First-principles data

1. Ba3Sc(CO3)F7 (#63), neutral vacant O site (Vac(O)), Wyckoff position 8g (0.1, 0.59, 0.25), O-rich limit: r²SCAN defect formation energy without geometry optimisation 5.06 eV, total magnetic moment change ΔM 0.0 Bohr magnetons
2. ScZrMoO6(110) surface (#102), outermost layer O, subsurface 2 O: r2SCAN+U γ_surf 0.88 J m⁻²
3. SrZn2As2 (P-3m1), As on Zn's site: r2SCAN with HSE06 band edges (remark: further charges may be stable) (+1/−1) transition level above the valence band 0.61 eV, (+1/−1) transition level below the conduction band 0.54 eV
4. B2 iron rhodium(111) surface, outermost layer Fe, subsurface Rh: r²SCAN work function 3.95 eV